Q: What does r2SCAN+rVV10//rev-vdW-DF2 give for Ir(CH$_{3}$C(CH$_{2}$)CH$_{3}$)(CO)$_{3}$* on Al–Ir-terminated IrAl(110) (remark: the same calculation in rev-vdW-DF2 missed its lab check)?
A: The formation energy relative to Ir(s), CH$_{4}$(g), H$_{2}$O(g) and H$_{2}$(g) is 7.13 eV.

Q: What does r²SCAN give for wurtzite Al0.67Sc0.33N with La on 16.7% of the cation sites ((0001) film at +3% biaxial strain, one quasi-random Al24Sc16La8N48 cell, single domain) (remark: not checked against measurements)?
A: The piezoelectric stress coefficient e$_{33}$ is 2.55 C/m², the piezoelectric stress coefficient e$_{31}$ is -0.55 C/m², the piezoelectric stress coefficient e$_{15}$ is -0.26 C/m² and the effective thin-film piezoelectric coefficient e$_{31}$,f is -2.17 C/m².

Q: What does harmonic transition-state theory on r2SCAN+rVV10//rev-vdW-DF2 give for the reaction O2* → 2 O* on Ru(0001) precovered with 1.3 chd per nm² (1.59 nm² cell, chd: 1,3-cyclohexadiene) (remark: the same calculation in rev-vdW-DF2 missed its lab check on clean surfaces' barriers; the search may have missed a lower arrangement of the layer; any barrier to entering the layer is left out; the saddle is mainly another motion than the bond's breaking)?
A: The log10(reaction probability per collision from the gas) at 300 °C, site blocking by the layer ignored is 0.0.

Task: estimate the HSE06 ΔSCF result for a Si atom (bonded to 3 O at 1.63 to 1.71 Å and 1 Al at 2.39 Å; 1.5 Å from the defect's centre; 0.3 Å into the amorphous Al2O3 from the interface) at an O vacancy (charge 0; 0.6 Å into the amorphous Al2O3 from the interface) in a stack of a-Al$_{2}$O$_{3}$-coated a-SiO$_{2}$ (remark: atoms' shifts narrowly missed their lab check; one small model of the interface; the frozen core made Si's shifts 12% too large in test molecules; includes this model's interface dipole).
Answer: Si 2p XPS peak shift toward higher binding energy from the average position inside the amorphous SiO$_{2}$ before the defect is introduced -1.73 eV

Q: What does harmonic transition-state theory on RPBE//rev-vdW-DF2 give for CH$_{2}$CO(ads) → CHCO(ads) + H(ads) on the Mo(110) surface?
A: The log10 of the forward rate constant in s⁻¹ at 200 °C is 8.9, the log10 of the forward rate constant in s⁻¹ at 300 °C is 9.6, the log10 of the forward rate constant in s⁻¹ at 400 °C is 10.2, the log10 of the reverse reaction rate per site in s⁻¹ at unit coverages and 300 °C is 3.2 and the log10 of the reactive sticking coefficient at 300 °C is 0.0.

Q: What does DD-r2SCAN give for argon in an interstitial position (Ar$_{\mathrm{i}}$) in 4H-carborundum (at the lowest point of the migration energy curve) (remark: not checked against measurements)?
A: The lowest principal value of the force dipole tensor at defect charge q = 0 (positive when it dilates the crystal) is 16.0 eV, the second-largest principal component of the elastic dipole tensor for charge state 0 (positive if the defect expands the lattice) is 16.0 eV and the highest principal component of the elastic dipole tensor, P$_{max}$ (charge state 0, positive for expansion of the host) is 54.4 eV.

Task: estimate the PBE0-D3(BJ) result for the gas-phase reaction [Cu(NH2)]2 → 2 Cu(NH2) (remark: not checked against measurements).
Answer: ΔH$_{diss}$ at 298 K 234.1 kJ mol⁻¹ and ΔS$_{rxn}$ at 298 K and 1 bar 179 J/(mol K)

Q: What does r2SCAN + a Boltzmann size-effect model give for tetragonal Pt$_{2}$Si (diplatinum silicide) (I4/mmm) (J ∥ [1$\bar{1}$0] on (111), single crystal, Fuchs-Sondheimer-type diffuse surfaces with p = 0) (remark: not checked against measurements; its bulk resistivity comes from a calculation that missed its lab check)?
A: The electrical resistivity at T = 295 K for a square cross-section interconnect line with 5 nm width is 48.7 μΩ-cm, the electrical resistivity at T = 295 K for a square cross-section interconnect line with 10 nm width is 26.6 μΩ-cm and the electrical resistivity at T = 295 K for a square cross-section interconnect line with 20 nm width is 15.4 μΩ-cm.

Q: What does r²SCAN give for As on Si's site next to C on Si's site in diamond cubic Si (Fd-3m) (net spin 1 μB at charge 0 and 0 μB at charge -1) (remark: the pair isn't bound at some charges)?
A: The generalized coordinate change ΔQ, charge states 0/-1 is 1.02 amu^½ Å and the largest single-atom relaxation between charge states 0 and -1 is 0.16 Å.

Q: What does r2SCAN+rVV10 give for a shorted capacitor of polar (Pca21) HfO2 (001) between Mo-ended MoN(0001) electrodes (8 cation planes thick, NiAs-type MoN strained to fit the film, abrupt single-domain model, polarization counted from cubic fluorite, planes counted from the interface that the polarization points away from) (remark: not checked against measurements; the electrode is strained by up to 5.7%)?
A: The electronic density of states D(E$_{F}$) in cation layer 1 is 0.094 per eV per cation, the electronic density of states D(E$_{F}$) in cation layer 2 is 0.0062 per eV per cation, the electronic density of states D(E$_{F}$) in cation layer 3 is 0.00030 per eV per cation, the electronic density of states D(E$_{F}$) in cation layer 4 is 2.4e-05 per eV per cation, the electronic density of states D(E$_{F}$) in cation layer 5 is 2.9e-05 per eV per cation and the electronic density of states D(E$_{F}$) in cation layer 6 is 0.00041 per eV per cation.

Q: What does RPBE//r2SCAN+rVV10 give for the reaction Br(g) → Br(surface) on initially bare RuAl(110), after adsorbing 1.0 Br per nm² (1.00 nm² cell) (remark: r2SCAN+rVV10 missed its lab check; r2SCAN+rVV10's magnetism here may be an artefact)?
A: The mean ΔE$_{rxn}$ from zero up to this coverage is -2.84 eV.

Q: What does PBEsol (partly with r2SCAN force constants) + T-matrix and Boltzmann transport give for Ni on B's site in cubic BAs (F-43m) (charge -1, 2 unpaired electrons, no free-carrier scattering, 1e20 defects/cm³, 300 K, relaxation-time approximation) (remark: the same calculation in r2SCAN missed its lab check on dopants that give free carriers; leaves out scattering by the defect's spin or reorientation; from a small supercell, whose images affect the defect strongly; sensitive to a small gap between the defect's levels)?
A: The cut-off frequency below which phonon modes account for 50% of the lattice heat conduction is 5.1 THz and the mean free path below which phonons carry 50% of the heat is 92 nm.